EtOH adsorbed on amorphous InGaZnO4 with 6.9 OH per nm², coverage 0.86 per nm², intact by RPBE-D3//r²SCAN+rVV10 (remark: not checked against measurements; one small patch, and a learned potential made the glass; the surface is metastable, as it has a lower form) -> ΔE_ads (negative means binding) -0.79 eV